{"compound": "CsCrF3", "space_group": "P4/mmm", "method": "r²SCAN+U", "magnetic moment per atom [Bohr magnetons per atom]": 0.00}
{"compound": "Ca5Pt2Cd", "space_group": "I4/mcm", "method": "DFT-r2SCAN", "mass density [g/cm3]": 5.24, "ΔE vs. competing phases [meV/atom]": -18, "D(EF) [per eV per atom]": 0.48}
{"compound": "LaSiI", "space_group": "P-3m1", "method": "optB86b-vdW", "magnetic moment per atom [Bohr magnetons per atom]": 0.00}
{"compound": "Cs4Mo2O7(O2)", "space_group": "P1", "method": "r²SCAN+U", "mass density [g/cm3]": 4.28, "ΔE vs. competing phases [meV/atom]": 42}
{"compound": "CaMnO2", "space_group": "R-3m", "method": "r²SCAN+U", "enthalpy of formation [eV atom⁻¹]": -2.61}
{"compound": "Lu2SeF4", "space_group": "P4/mbm", "method": "DFT-r2SCAN", "calculated band-gap energy [eV]": 3.87}
{"compound": "Lu2YMg3", "space_group": "P4/mmm", "method": "DFT-r2SCAN", "magnetic moment per atom [Bohr magnetons per atom]": 0.03}
{"compound": "KIrCd3", "space_group": "Pm-3m", "method": "DFT-PBE", "mass density [g/cm3]": 6.39, "ΔE vs. competing phases [meV/atom]": 56, "energy of cohesion [eV atom⁻¹]": 2.11, "D(EF) [per eV per atom]": 0.29}
{"compound": "SnP2S6", "space_group": "R3", "method": "DFT-PBE", "enthalpy of formation [eV atom⁻¹]": -0.28}
{"compound": "Ag3FeSc3RhO9", "space_group": "P3m1", "method": "r²SCAN+U", "ΔE vs. competing phases [meV/atom]": 28}
{"compound": "CsH4BO4", "space_group": "I-4", "method": "DFT-PBE", "enthalpy of formation [eV atom⁻¹]": -1.52}
{"compound": "FeHfTe", "space_group": "F-43m", "method": "DFT-PBE", "mass density [g/cm3]": 10.80, "ΔE vs. competing phases [meV/atom]": 143, "energy of cohesion [eV atom⁻¹]": 5.02}
{"compound": "Ba2LaBiO6", "space_group": "C2/m", "method": "r²SCAN+rVV10", "enthalpy of formation [eV atom⁻¹]": -2.67}
{"compound": "EuSi(PO4)2", "space_group": "C2/m", "method": "DFT-PBEsol", "f → unoccupied band transition energy within Hubbard-I [eV]": 3.7}
{"compound": "CsTaN2Br6", "space_group": "I-4m2", "method": "r²SCAN+rVV10", "atomic volume [Å3/atom]": 30.4}
{"compound": "MgH2", "space_group": "Fd-3m", "method": "DFT-r2SCAN", "magnetic moment per atom [Bohr magnetons per atom]": 0.00}
{"compound": "LiLaP2", "space_group": "P2_1/m", "method": "DFT-r2SCAN", "enthalpy of formation [eV atom⁻¹]": -1.18}
{"compound": "barium zirconium selenide (BaZrSe3)", "space_group": "Pnma", "method": "DFT-r2SCAN", "atomic volume [Å3/atom]": 28.5}
{"compound": "Sr2TaVO6", "space_group": "I4/m", "method": "r²SCAN+U", "mass density [g/cm3]": 6.71}
{"compound": "FeTeBr7", "space_group": "P1", "method": "r²SCAN+rVV10", "mass density [g/cm3]": 4.19, "ΔE vs. competing phases [meV/atom]": 4, "energy of cohesion [eV atom⁻¹]": 2.50}
{"compound": "K2VO2(AsO4)", "space_group": "C2", "method": "DFT-r2SCAN", "atomic volume [Å3/atom]": 16.7}
{"compound": "Mo2Ni3P", "space_group": "P63/mmc", "method": "DFT-r2SCAN", "site magnetic moment (max.) [μ_B]": 0.39, "magnetic polarization J [T]": 0.20, "absolute spin polarisation at the Fermi level [%]": 35, "energetic preference for ferromagnetism over the lowest-lying alternative ordering [meV per magnetic atom]": 1.2}
{"compound": "CoInO3", "space_group": "R3c", "system": "no spin", "method": "DFT-PBE", "bulk elastic modulus [GPa]": 169}
{"compound": "Cr2V3I12", "space_group": "C2/m", "method": "r²SCAN+rVV10", "mass density [g/cm3]": 5.26, "ΔE vs. competing phases [meV/atom]": 46, "energy of cohesion [eV atom⁻¹]": 3.05}